HLE17 predicts that Al$_8$P$_4$As$_3$Sb in P3m1 has a computed band gap of 1.17 eV.
GGA-PBEsol gives Ta$_3$NbHf$_2$C$_6$ in P3m1 (on the lattice of Ta3NbTi2C6) a computed band gap of 0.00 eV.
HSEsol predicts that CaYIrRh$_3$ in R3m (+1.2% shear strain between [0001] and [1-100]) has a computed band gap of 0.00 eV.
MN12-SX predicts that HfZrS$_2$Se$_2$ in Cm (+1% uniaxial strain along [010]) has a computed band gap of 1.54 eV.
GGA-PBEsol gives ZrPd2O6 in P-31m (-0.5% uniaxial strain along [1-100]) a computed band gap of 1.19 eV.
GGA-PBEsol gives W$_2$SiGe in P2/m (on the lattice of Ti2SiGe) a computed band gap of 0.00 eV.
r2SCAN+SOC gives W in Cccm a computed band gap of 0.00 eV. Experimentally, W (phase not stated) has a band gap of 0 eV (a metal, no gap).
M05-2X predicts that Pb$_3$SnSe$_4$ in Cmmm (on the lattice of Ca3SnSe4) (remark: doubtful: the run may have ended in a false, metastable or unconverged electronic or spin state) has a computed band gap of 0.60 eV.
GGA-PBEsol gives ZnAl$_2$O$_4$ spinel a computed band gap of 3.98 eV.
r2SCAN-L predicts that YPd$_2$AlGa$_2$ in P-3m1 (on the lattice of YPd2ZnGa2) has a computed band gap of 0.00 eV.
LDA predicts that Ba$_2$Fe$_2$OS$_2$F$_2$ in I4/mmm has a computed band gap of 0.00 eV.
HSEsol gives BaYAgS$_2$Se in Cmcm a computed band gap of 2.27 eV.
HSE predicts that ZrHf2SSe5 in P3m1 (-1.5% uniaxial strain along [11-20]) has a computed band gap of 0.88 eV.
LDA+SOC predicts that BeZnSe2 in P-4m2 (+2% uniaxial strain along [001], other dimensions held) has a computed band gap of 1.91 eV.
HSE06+D3(BJ) predicts that GeInSbSe in P3m1 (on the lattice of GeGaSbSe) has a computed band gap of 0.23 eV.
HSEsol predicts that La$_3$Ga$_2$ in I4/mmm (on the lattice of La3Cd2) has a computed band gap of 0.00 eV.
HISS gives Ti4Al in I4/m a computed band gap of 0.00 eV.
rev-vdW-DF2 predicts that Hf$_2$TaWSi$_2$ in P-4m2 has a computed band gap of 0.00 eV.
B3LYP gives AgTaO$_3$ in R-3c a computed band gap of 3.67 eV.
rVV10 gives SrO$_4$Br$_2$ in Ccce a computed band gap of 1.34 eV.
TASK gives MgAs$_2$ in I4$_1$22 a computed band gap of 1.77 eV.
HSE gives Pb$_2$Sn$_2$HgS$_5$ in Cm (+0.75% biaxial strain in the (010) plane) a computed band gap of 1.06 eV.
DD-RSH-CAM gives Ca$_2$MgO$_3$ in P-3m1 a computed band gap of 7.66 eV.
B1WC predicts that CdZn$_3$S$_2$Te$_2$ in R3m has a computed band gap of 0.65 eV.
GGA-PBEsol predicts that LaCdSi in P6$_3$/mmc has a computed band gap of 0.00 eV.
HSE predicts that trigonal FeGa$_2$S$_4$ has a computed band gap of 2.32 eV.
HSE gives MgNa$_2$SnSSe$_3$ in Cm a computed band gap of 2.03 eV.
r2SCAN0 gives AlSiTe$_3$ in C2/m (+1.5% biaxial strain in the (001) plane, other dimensions held) a computed band gap of 2.54 eV.
AM05 predicts that TiAlMoNi in Cmm2 has a computed band gap of 0.00 eV.
HSE predicts that SnGe$_2$Sb$_2$Te$_6$ in R3m (at 4 GPa) has a computed band gap of 0.00 eV.
GW (G0W0@r2SCAN) predicts that BeMg$_3$Te$_4$ in I-42m has a computed band gap of 3.62 eV.
HSE gives NaCuS in P6$_3$/mmc a computed band gap of 1.47 eV.